DFT results

r2SCAN+rVV10 gives Al incorporated on the In sublattice (AlIn) in In₃Pd₄ (R3̄) (1 of 12 replaced) a density of states N(E) averaged over approximately EF ± 0.4 eV of 0.350 states/eV per atom.
r²SCAN gives GaPdBa (P6₃/mmc) a density of states N(E) averaged over approximately EF ± 0.4 eV of 0.780 states/eV per atom.